We ran r2SCAN+rVV10 on hexagonal InGaO₃ (0001) covered by rhombohedral nickel chloride (0001) and found that its ideal work of separation (W_sep) is 0.209 J m-2, its shortest nearest-neighbor distance across the interface is 3.27 Å and its interface dipole is -0.117 eV.
When cubic CoGa (111) covered by hexagonal Ti₂AlN (0001) is calculated with r2SCAN+rVV10, the ideal work of separation (W_sep) is 5.04 J m-2, the shortest nearest-neighbor distance across the interface is 2.19 Å and the ΔΦ (film relative to the substrate) is 0.377 eV.
When rhombohedral LaCuO₂ (01-12) covered by trigonal tantalum hemicarbide (01-11) is calculated with r2SCAN+rVV10 (remark: this method failed a lab check: work of separation), the ideal work of separation (W_sep) is 2.11 J m-2.
We ran r2SCAN+rVV10 on Pm-3m NdB6(111) on Fm-3m Au(111) and found that its ideal work of separation (W_sep) is 2.01 J m-2, its shortest nearest-neighbor distance across the interface is 2.35 Å and its ΔΦ (film relative to the substrate) is -1.03 eV.
When the interface between copper (111) and rhombohedral perovskite-type lanthanum aluminate (10−14) is calculated with r2SCAN+rVV10 (remark: this method failed a lab check: a work of adhesion's change between two substrates), the separation work is 1.10 J m-2, the work of adhesion W_ad (at most 2γ_metal) is 1.10 J m-2 and the wetting angle is 114 degrees.
We ran r2SCAN+rVV10 on orthorhombic scandium(III) telluride (001) covered by cubic HfRu (110) (remark: this method failed a lab check: work of separation) and found that its ideal work of separation (W_sep) is 1.80 J m-2.
When P-3m1 Sc2C(0001) on C2/c Y2SiO5(20-1), fit 2 is calculated with r2SCAN+rVV10 (remark: this method failed a lab check: work of separation), the ideal work of separation (W_sep) is 1.38 J m-2.
We ran r2SCAN+rVV10 on rhombohedral Ge₄As₂Te₇ (0001) covered by orthorhombic vanadium monoboride (010) (remark: this method failed a lab check: work of separation) and found that its ideal work of separation (W_sep) is 2.89 J m-2.